DFT results

the reaction MoO2(acac)2* → MoO2(CH3C(O)CHC(CH2)O)(acac)* + H* on Mo(321) precovered with 7.8 H per nm² (1.67 nm² cell, acac: acetylacetonate) was studied in r2SCAN+rVV10//rev-vdW-DF2 (remark: the same calculation in rev-vdW-DF2 missed its lab check on clean surfaces' barriers; the barrier may be far too high, as the path may not begin at the reactant's lowest pose; further bonds break past the saddle), where its energy barrier for the surface reaction from the adsorbed initial state equals 0.92 eV and its energy of the activated complex relative to the reactant in the gas phase equals -6.23 eV. Within rev-vdW-DF2, the splitting of surface-bound (CH3)3CNH2 into surface-bound CH3C(CH2)(CH3)NH2 and H on the rhodium (111) surface already carrying 1.9 ethylcyclopentadienyl ligands per square nanometer (1.57 nm² cell) (remark: this method missed its lab check on clean surfaces' barriers) is found to have an energy barrier for the surface reaction from the adsorbed initial state of 0.84 eV.